First-principles data

We ran detailed balance with unit sticking on RPBE//rev-vdW-DF2 on SiBr₃I(ads) on the mixed Mo–Si termination of tetragonal MoSi₂(110) (remark: the same calculation in rev-vdW-DF2 missed its lab check on binding energies) and found that its log10 of the rate constant for desorption in s⁻¹ at 200 °C is 5.6, its log10 of the rate constant for desorption in s⁻¹ at 300 °C is 7.5 and its log10 of the rate constant for desorption in s⁻¹ at 400 °C is 8.8.
When Rh(111) with adsorbed N₂H₄ is calculated with detailed balance with unit sticking on optB88-vdW//rev-vdW-DF2 (remark: the same calculation in rev-vdW-DF2 missed its lab check on binding energies), the log10 of the rate constant for desorption in s⁻¹ at 200 °C is 1.5, the log10 of the rate constant for desorption in s⁻¹ at 300 °C is 4.2 and the log10 of the rate constant for desorption in s⁻¹ at 400 °C is 6.0.
We ran detailed balance with unit sticking on r2SCAN+rVV10//rev-vdW-DF2 on a single adsorbed I atom on Si-terminated PtSi(011), cell axes ordered b < a < c (remark: the same calculation in rev-vdW-DF2 missed its lab check on binding energies) and found that its log10 of the rate constant for desorption in s⁻¹ at 200 °C is -16.3, its log10 of the rate constant for desorption in s⁻¹ at 300 °C is -11.0 and its log10 of the rate constant for desorption in s⁻¹ at 400 °C is -7.3.
We ran detailed balance with unit sticking on optB88-vdW//rev-vdW-DF2 on CH₃NHCCH* on Al/Co-terminated CoAl(110) (remark: the same calculation in rev-vdW-DF2 missed its lab check on binding energies) and found that its log10 of the rate constant for desorption in s⁻¹ at 200 °C is -15.1, its log10 of the rate constant for desorption in s⁻¹ at 300 °C is -9.3 and its log10 of the rate constant for desorption in s⁻¹ at 400 °C is -5.3.